| formula | case | functional | result |
|---|---|---|---|
| solid Pd(C8H5F3NO)2 (C8H5F3NO has SMILES [O-]C(=Cc1ccccn1)C(F)(F)F) | molecular solid, P1̄, 2 f.u. per primitive cell | rev-vdW-DF2 | average Pd–O bond length 1.994 Å; average Pd–N bond length 2.075 Å; shortest intermolecular C···H distance 2.58 Å; shortest intermolecular F···H distance 2.39 Å; smallest intermolecular C–C separation 3.49 Å; shortest intermolecular Pd···C distance 3.28 Å |
| TS of the protolysis Ga(CH₃)₃(g) + CH₃OH(g) → Ga(CH₃O)(CH₃)₂(g) + CH₄(g) | reaction path with 2S+1 = 1 | ωB97X-D3(BJ) | modulus of the imaginary frequency ω‡ 1359 cm⁻¹; Ga···H separation in the additional bonding contact between the reactants 1.86 Å; MBO(Ga–H) for the additional bond between reactants 1 and 2 0.12; sum of Hirshfeld atomic charges Σq over the fragment from reactant 1 0.05 e |